Simulation summary

| formula | symmetry | system | method | remark | net spin moment of the cell [μB] | largest spin moment on one atom [μB] |
|---|---|---|---|---|---|---|
| ordered Li0.5Na0.5Cl0.5Br0.5 | R3m | tellurium-on-bromine substitution, (0001)-oriented, in-plane biaxial strain of -1.5%, 1 of 7 sites doped | DFT (PBE) | - | 1 | 0.403 |
| Mg2SnSiN4 | I-4 | C substituting for N, 1 in 20 | r2SCAN+D3(BJ)-ATM | - | 1 | 0.400 |
| manganese metavanadate | C2/m | neutral interstitial oxygen, simulation box of 27 atoms | DFT-LDA | - | 15 | 4.423 |
| In4Al2As3Sb3 | P1 | neutral As vacancy (site 2 of 3), 24-atom cell | PBE+D3(BJ) | doubtful | 0.002 | 0.000 |